DFT results

Formula & Space group & Case & Theory & Remark & Result & measured \\
\hline
chalcopyrite magnesium silicon phosphide & - & Ru_Si center, 1 out of 10 & evGW@r2SCAN & - & theoretical maximum gap around the Fermi energy 0.975 eV; theoretical E_gap (HOMO-LUMO) 0.975 eV & undoped MgSiP2 (chalcopyrite, I-42d): band gap 2.03 eV \\
trigonal Ti3TaAl2C2 & P3m1 & B_C center (next to 6 Ti), B doping level: 25% & r2SCAN & - & unit-cell parameter a 3.074 Å; unit-cell edge length c 13.86 Å; ⟨d⟩ from the doped site to its 6 NNs 2.162 Å; lattice volume change on a per-atom basis 1.819 % & - \\
orthorhombic Ta2SnSe4(100) & Imm2 & film thickness 8.5 Å & r2SCAN & - & average DOS within approximately ±0.2 eV of the Fermi level 0.374 states/eV per atom & - \\
Mg2AgGaTe4 & I-42m & Sn substituting for Ga, 1 in 4 & HSE06 & doubtful: it includes the strain energy of another functional's geometry & substitutional energy 1.36 eV & - \\
orthorhombic MoWSi2Ge2 & Cmmm & - & r2SCAN & - & average distance from W to its 10 nearest neighbors 2.658 Å & - \\
monoclinic BaW2O6 & C2/m & vanadium-on-W substitution, 1 out of 8 & r2SCAN & - & unit-cell parameter a 5.226 Å; cell length b 8.825 Å; unit-cell edge length c 5.886 Å; ⟨d⟩ from the doped site to its 6 NNs 2.010 Å; lattice volume change on a per-atom basis -0.446 % & - \\
MoReS2Se2 & Pm & - & r2SCAN+rVV10 & - & average DOS within approximately ±0.2 eV of the Fermi level 0.482 states/eV per atom & - \\
tetragonal WCo2Ni & I4/mmm & - & HSE06 & - & theoretical electronic band gap 0.00 eV & - \\